crystal  symmetry  method  result
SrZnSb₃ (strontium zinc antimonide)  No. 12  r2SCAN+rVV10  density 6.03 g/cm³; decomposition energy ΔE_d (compound minus competing phases) 4 meV atom⁻¹; cohesive energy (E_coh) 2.95 eV atom⁻¹; density of states at the Fermi level 0.08 per eV per atom
intermetallic MgCuZn₃  No. 166  r2SCAN meta-GGA  density 6.39 g/cm³; cohesive energy (E_coh) 2.10 eV atom⁻¹
ScGaN₂ (scandium gallium nitride)  No. 10  r2SCAN meta-GGA  density 5.08 g/cm³; cohesive energy (E_coh) 5.23 eV atom⁻¹
AuCr₂SbO₄  No. 143  r2SCAN+U+rVV10  density 7.51 g/cm³; decomposition energy ΔE_d (compound minus competing phases) 41 meV atom⁻¹; density of states at the Fermi level 0.04 per eV per atom